{"compound": "the reaction RuO(hfac)* → Ru(hfac)* + O* on Ru(0001)", "system": "hfac: hexafluoroacetylacetonate", "method": "RPBE//rev-vdW-DF2", "remark": "this method puts whole depositions too far uphill", "reaction energy with each species adsorbed separately [eV]": -0.23}
{"compound": "reaction MoH(EtCp)* → MoH* + (EtCp)* on Mo(110)", "method": "r2SCAN+rVV10//rev-vdW-DF2", "remark": "this method puts whole depositions too far uphill", "reaction energy with each species adsorbed separately [eV]": 0.23}